Computed values

Compound	Case	Theory	Remark	Electron affinity (EA) [eV]
InSb3S6	sheet	WC	doubtful	4.84
MnNiCl4	sheet	r2SCAN+rVV10	-	5.10
ZnGeSe2	isolated sheet, on the lattice of CdGeSe2	DFT-LDA	doubtful	5.51
BiSb5Te9	isolated sheet, -2% uniaxial strain in its plane, at right angles to a shortest lattice vector	revPBE	-	4.19
Sb2SeTe2	isolated sheet	HSE06@PBE	doubtful	4.56
InOCl	isolated sheet, +2.4% biaxial strain in its plane	PBE+D3(BJ)	-	5.40
HfSeTe	sheet	HSE	-	4.63
Sb2Te3	isolated sheet, +1.5% biaxial strain in its plane	PBE+D3(BJ)	-	4.36
GeSe	isolated sheet	DFT-LDA	-	4.51
lead oxide (PbO)	isolated sheet, on the lattice of SnO	r²SCAN	-	2.20
In6TeS5	isolated sheet, +1.5% uniaxial strain along a shortest lattice vector	r2SCAN+rVV10	doubtful	4.27
aluminum telluride (Al2Te3)	isolated sheet	r²SCAN	-	5.53
HfZrS2Se2	sheet, +2% biaxial strain in its plane	optB88-vdW	doubtful	5.31
Ga2TeSe	isolated sheet, +1% biaxial strain in its plane	r²SCAN	doubtful	4.20
Sn3MgO4	sheet	GGA-PBE	doubtful	2.71
FePTe3	isolated sheet, +4% uniaxial strain in its plane, at right angles to a shortest lattice vector	DFT-LDA	-	4.93
ScGe2SbS5	isolated sheet	HSE	doubtful	5.42
BN	isolated sheet	PBEsol+D3	-	1.25
Ge5SiP6	isolated sheet, +2.4% biaxial strain in its plane	GGA-PBEsol	-	4.26
CoF2	sheet	GGA-PBEsol	-	5.65
SnSSe	isolated sheet	r²SCAN	doubtful	5.77
tungsten molybdenum sulfide (WMoS4)	isolated sheet	DFT-LDA	-	4.17
Mo4S6TeSe	sheet	GGA-PBEsol	doubtful	4.43
WTe2	sheet, -1.5% biaxial strain in its plane	DFT-LDA	-	3.54